Simulation summary

r2SCAN run on Tl2HfO3 (space group F-43m) finished: net magnetization = 0.00 μB per atom
r2SCAN run on V5W3Re10Al2 (space group I4/mmm), (102) surface finished: WF = 4.62 eV
the study of a defect (r2SCAN, against HSE06's band edges) run on willemite-type Zn2GeO4, point defect H_i finished: formation energy of the defect with the Fermi level at mid-gap, under growth conditions that favour it = -0.18 eV
r2SCAN+rVV10 run on RbCuSiTe2Se (space group C2221) finished: modulus of rigidity = 10 GPa, Young's modulus (Y) = 25 GPa